Computed values

Formula	Case	Theory	Remark	Reaction energy of the ligand's uptake [eV]
amorphous Al2O3 with 7.2 F per nm²	reaction Al* + F* + SiCl4(g) → AlCl* + SiFCl3(g) at a top Al atom (originally bonded to 2 O and 2 F), 1.11 nm² cell	rev-vdW-DF2//r2SCAN+rVV10	not checked against measurements; one patch of a glass that a learned potential made; the surface is metastable, as it has a lower form	-0.23
InF3(01-12)	reaction In* + F* + Hhfac(g) → In(hfac)* + HF(g) at a top In atom (originally bonded to 6 F), periodic surface cell, 1.17 nm² in area	ωB97M-V//r2SCAN+rVV10	not checked against measurements	-0.43
HfF4 in amorphous form	reaction HfH* + F* + H2(g) → HfH2* + HF(g) at a top Hf atom (originally bonded to 6 F), periodic surface cell, 1.39 nm² in area	RPBE//r2SCAN+rVV10	not checked against measurements; one site of one small amorphous model	1.26
α-AlF3(01-12), 5c site	reaction AlBr2* + F* + SiBr4(g) → AlBr3* + SiFBr3(g) at a top Al atom (originally bonded to 5 F), periodic surface cell, 1.92 nm² in area	rev-vdW-DF2//r2SCAN+rVV10	not checked against measurements; a state may be metastable	1.06
AlOF in amorphous form	reaction Al* + F* + Al(CH3)3(g) → Al(CH3)* + AlF(CH3)2(g) at a top Al atom (originally bonded to 4 F and 2 O), with surface reconstruction, 1.39 nm² surface cell	r2SCAN+rVV10	not checked against measurements; one site of one small amorphous model	0.03
chlorinated monoclinic HfO2(-111) surface at a Cl coverage of 9.2 nm⁻²	reaction Hf* + Cl* + Htfac(g) → Hf(tfac)* + HCl(g) (tfac = trifluoroacetylacetonate) at a top Hf atom (originally bonded to 4 O and 3 Cl), periodic surface cell, 1.31 nm² in area	ωB97M-V//r2SCAN+rVV10	not checked against measurements; includes the strain of a crowded layer; may include a rearrangement of the surface	-1.04
pristine bixbyite Y2O3(111) surface	reaction YCl3* + pyridine(g) → YCl3(py)* (py = pyridine) at a top Y atom (originally bonded to 5 O), periodic surface cell, 1.94 nm² in area	ωB97M-V//r2SCAN+rVV10	not checked against measurements; a state may be metastable	-0.04
CoCl2(10-14)	reaction Co* + Cl* + CH4(g) → Co(CH3)* + HCl(g) at a top Co atom (originally bonded to 5 Cl), periodic surface cell, 1.49 nm² in area	rev-vdW-DF2//r2SCAN+rVV10	not checked against measurements; another spin state is close in energy	2.34
bare bixbyite In2O3(111)	reaction In* + Hhfac(g) → In(hfac)* + H* (on O) at a top In atom (originally bonded to 5 O), 1.78 nm² cell	r2SCAN+rVV10	not checked against measurements; a state may be metastable	-2.47
β-ZrF4(100) + 1 ZrF4 unit	reaction Zr(CH3)2* + F* + CH4(g) → Zr(CH3)3* + HF(g) at the added Zr atom (originally bonded to 6 F), periodic surface cell, 1.54 nm² in area	RPBE//r2SCAN+rVV10	not checked against measurements	1.50
ZnF2(110)	reaction Zn* + TMEDA(g) → Zn(TMEDA)* (TMEDA = tetramethylethylenediamine) at a top Zn atom (originally bonded to 5 F), periodic surface cell, 1.65 nm² in area	r2SCAN+rVV10	not checked against measurements	-2.74
ScF3(100) surface at a six-coordinate site	reaction Sc(acac)* + F* + Sn(acac)2(g) → Sc(acac)2* + SnF(acac)(g) at a top Sc atom (originally bonded to 6 F), periodic surface cell, 1.62 nm² in area	rev-vdW-DF2//r2SCAN+rVV10	not checked against measurements; a state may be metastable; crowded by its periodic images	-0.02